{"formula": "B2 PdAl", "sg": "Pm-3m", "case": "+2.4% biaxial strain in the (001) plane, other dimensions held", "xc": "PBEsol", "near-Fermi-level density of states (DOS, window half-width ≈ 0.2 eV) [states/eV per atom]": 0.326, "⟨vF⟩ [10⁵ m/s]": 10.33, "E_strained − E_unstrained [meV atom⁻¹]": 16.47, "average in-plane stress (tensile positive) [GPa]": 7.480}
{"formula": "Be₃MgS₃Se", "sg": "P3m1", "xc": "BLYP+U", "C13 [GPa]": 31.51, "C33 [GPa]": 168.2, "C44 [GPa]": 32.18, "Hill-averaged Poisson ratio": 0.254, "longitudinal wave velocity of the polycrystalline aggregate [km/s]": 6.862, "polycrystalline transverse sound velocity [km/s]": 3.942}
{"formula": "ZrFeIrIn intermetallic", "sg": "F4̄3m", "xc": "PBEsol", "ΔEf [eV atom⁻¹]": -0.4}
{"formula": "InGaNAs", "sg": "Pm", "xc": "PBEsol", "polycrystalline transverse sound velocity [km/s]": 2.260, "Debye temperature ΘD from the average sound velocity [K]": 284.0}
{"formula": "ordered AgZn₀.₅Cd₀.₅", "sg": "I4̄m2", "xc": "HSE06", "theoretical bandgap energy [eV]": 0.0}
{"formula": "Be2CdZnTe4", "sg": "P3m1", "xc": "SevenNet-0 (machine-learned potential)", "Hill-averaged shear modulus GH [GPa]": 13.91, "Hill-averaged Young's modulus [GPa]": 37.82, "C11 [GPa]": 62.27, "C12 [GPa]": 36.62, "C13 [GPa]": 31.23, "C33 [GPa]": 81.61}
{"formula": "Ca₂GaSn intermetallic", "sg": "Amm2", "xc": "r2SCAN", "near-Fermi-level density of states (DOS, window half-width ≈ 0.2 eV) [states/eV per atom]": 0.287, "⟨vF⟩ [10⁵ m/s]": 4.801, "isotropically averaged Drude plasma energy [eV]": 2.555, "directionally averaged resistivity–mean free path product [10⁻¹⁶ Ω m²]": 41.06}
{"formula": "MgAs₂O₆", "sg": "P3̄1m", "xc": "AM05", "lowest zone-center optical phonon frequency (negative if imaginary) [1/cm]": 194.1}
{"formula": "NaLiClI", "sg": "Cc", "xc": "HSE06", "remark": "doubtful: it includes the strain energy of another functional's geometry", "Li₂ClI–Na₂ClI mixing energy (I4̄2d endmembers as reference) [meV atom⁻¹]": -3.276}
{"formula": "Ag2CdHfS2Te2", "sg": "Fmm2", "xc": "PET-OMat-S (machine-learned potential)", "lowest zone-center optical phonon frequency (negative if imaginary) [1/cm]": 28.39}
{"formula": "CdZn₃SeTeS₂", "sg": "Pmm2", "xc": "PBEsol", "Debye temperature ΘD from the average sound velocity [K]": 257.9}
{"formula": "ordered Al₀.₄In₀.₆N", "sg": "Imm2", "xc": "LDA", "mean atomic volume [Å³ per atom]": 13}
{"formula": "BaMg₂SbBi", "sg": "P3m1", "xc": "GLLB-SC", "mh* (harmonic average over directions) [m0]": 0.231}
{"formula": "Ru6ZnGaSn4", "sg": "P6/mmm", "xc": "rMS-RPBEl", "remark": "doubtful: it includes the strain energy of another functional's geometry", "ΔEf [eV atom⁻¹]": 0.1}
{"formula": "Zn₂SnSiO₆", "sg": "R3", "case": "(112̄0)-plane biaxial strain: +1.2%", "xc": "r2SCAN", "theoretical minimum vertical band gap [eV]": 2.679}
{"formula": "RuRh₄Co₅ intermetallic", "sg": "P4/mmm", "xc": "PBEsol", "remark": "doubtful: it relaxed to a cell whose proportions differ from the given one's by over 8%", "C44 [GPa]": 129.2, "maximum atom-resolved spin moment [Bohr magnetons]": 1.969}